Calculated properties

| Compound | Symmetry | Theory | Result |
|---|---|---|---|
| PuNaH2Br8 | P-1, #2 | r2SCAN+rVV10 | band centre from the valence band top (filled shells, Br 4p) -1.31 eV |
| NpRb2Cl6 | Fm-3m, #225 | r2SCAN+U | band centre from the valence band top (filled shells, Cl 3p) -1.71 eV |
| PaNaKI6 | P-31c, #163 | r2SCAN+rVV10 | band centre from the valence band top (filled shells, I 5p) -2.52 eV |
| NbTe4Br | C2/c, #15 | r2SCAN+rVV10 | band centre from the valence band top (filled shells, Br 4p) -2.27 eV |
| RbAgPuCl5 | C2/c | r2SCAN+U | band centre from the valence band top (filled shells, Pu 5f) -0.56 eV; electrons per atom (filled shells, Cl 3p) 5.5; band centre from the valence band top (filled shells, Cl 3p) -2.83 eV |
| Tl3Br7Cl | Cm, #8 | r2SCAN+rVV10 | band centre from the valence band top (filled shells, Cl 3p) -3.24 eV |
| Fr2AgBiI6 | Fm-3m | r2SCAN+rVV10 | band centre from the valence band top (filled shells, I 5p) -1.81 eV |
| Ce2CaCs2Se6 | C2/m, #12 | r2SCAN+rVV10 | band centre from the valence band top (filled shells, Se 4p) -1.01 eV |
| ZnTlKCl4 | P2_1/m, #11 | r2SCAN+rVV10 | band centre from the valence band top (filled shells, Zn 3d) -5.11 eV; electrons per atom (filled shells, Cl 3p) 5.6; band centre from the valence band top (filled shells, Cl 3p) -1.51 eV |
| KLiPa2S5 | I4/mcm | r2SCAN | band centre from the valence band top (filled shells, S 3p) -3.77 eV |
| La2Te2S | Cmc2_1, #36 | r2SCAN+rVV10 | band centre from the valence band top (filled shells, Te 5p) -1.48 eV; electrons per atom (filled shells, S 3p) 4.7; band centre from the valence band top (filled shells, S 3p) -2.26 eV |
| U3Ba2S9 | C2/c, #15 | r2SCAN+rVV10 | band centre from the valence band top (filled shells, S 3p) -2.53 eV |
| Rb2InI3 | C2/m | r2SCAN+rVV10 | band centre from the valence band top (filled shells, I 5p) -1.54 eV |
| Sn2BrCl3 | C2/m | r2SCAN+rVV10 | band centre from the valence band top (filled shells, Cl 3p) -2.44 eV |
| ThNa2Te3 | C2/m, #12 | r2SCAN+rVV10 | band centre from the valence band top (filled shells, Te 5p) -1.25 eV |
| Ga3AsSe3 | Cm | r2SCAN+rVV10 | band centre from the valence band top (filled shells, As 4p) -3.45 eV; electrons per atom (filled shells, Se 4p) 4.4; band centre from the valence band top (filled shells, Se 4p) -3.20 eV |
| Fr2RbYbCl6 | Fm-3m | r2SCAN+rVV10 | band centre from the valence band top (filled shells, Cl 3p) -1.00 eV |
| PbK2Cl4 | Pbam, #55 | r2SCAN+rVV10 | band centre from the valence band top (filled shells, Cl 3p) -1.77 eV |
| FeTlBr4 | Pnna, #52 | r2SCAN+U+rVV10 | band centre from the valence band top (filled shells, Br 4p) -1.54 eV |
| LiCeB3H12Cl | I-43m, #217 | r2SCAN | band centre from the valence band top (filled shells, H 1s) -4.74 eV; electrons per atom (filled shells, Cl 3p) 5.5; band centre from the valence band top (filled shells, Cl 3p) -4.10 eV |
| La4MnSe7 | Cm | r2SCAN+rVV10 | band centre from the valence band top (filled shells, Se 4p) -1.99 eV |
| ErPm2Tl3Te6 | C2/m, #12 | r2SCAN+rVV10 | band centre from the valence band top (filled shells, Te 5s) -11.20 eV; electrons per atom (filled shells, Te 5p) 4.5; band centre from the valence band top (filled shells, Te 5p) -2.67 eV |
| GaAgCl5 | C2/c, #15 | r2SCAN+rVV10 | band centre from the valence band top (filled shells, Cl 3p) -2.14 eV |
| Rb2GeP2 | Ibam, #72 | r2SCAN+rVV10 | band centre from the valence band top (filled shells, P 3p) -1.93 eV |